Simulation summary

optPBE-vdW gives a (110) film of HfAu2Zn (about 9 Å thick, with Zr for the outermost Hf) a work function of 4.7 eV.

DFT-HSE06 predicts that the (001) facet of Y$_2$PtSi in P2$_1$/m, No. 11 (14.6 Å thick) has a work function of 2.3 eV.

DFT-PBEsol gives a film, in (100) orientation, of YbCu$_2$Si$_2$ (ca. 8 Å thick) a work function of 4.2 eV.

DFT-HSE06 gives the (100) surface of Zr2Sb in I4/mmm (8.2 Å film) a work function of 3.7 eV.